Computed values

CaZrTaIr2 (I-4m2)
functional: r2SCAN
average volume of calcium atoms by Bader partitioning: 14.2 Å3
average volume of zirconium atoms by Bader partitioning: 14.6 Å3
average volume of tantalum atoms by Bader partitioning: 17.6 Å3
average volume of iridium atoms by Bader partitioning: 30.3 Å3

BaAgCmTe3 (Cmcm)
functional: r²SCAN+rVV10
calculated minimum direct band gap: 1.40 eV

sodium magnesium osmium oxide Na3Mg2OsO6 (C2/m)
functional: r2SCAN
formation energy from the elements: -2.08 eV/atom

MnFe3(PO4)4 (Pc)
functional: r²SCAN+U
electron density-of-states effective mass: 19 m0
electron effective density of states (Nc) at 300 K: 2e+21 cm^-3
energy of the next same-spin conduction band above the lowest conduction band: 0.52 eV
hole mass: 16 m0
hole density-of-states effective mass: 10 m0
effective valence band density of states (300 K): 8.4e+20 cm^-3

intermetallic MnAl3 (P42/mnm)
functional: r2SCAN
average net Bader charge per Mn atom: -3.58 e
average net Bader charge per Al atom: 1.19 e

MgRhF6 (P312)
functional: r2SCAN
pressure coefficient of the band gap dE_g/dP: -0.8 meV/GPa
calculated band gap volume deformation potential: 0.06 eV
calculated derivative of the smallest direct gap with respect to ln V: 0.13 eV
volume dependence of the magnetic moment, ∂ln m/∂ln V: 0.07
hydrostatic bulk modulus: 70.0 GPa

sodium calcium neptunium chloride NaCaNpCl6 (P-31c)
functional: r²SCAN+U
saturation magnetisation μ_0M_s: 0.18 T

titanium gold tin carbide Ti4AuSnC2 (P-6m2)
functional: r2SCAN
ρλ figure of merit along the worst transport axis: 29.8 ×10⁻¹⁶ Ω m²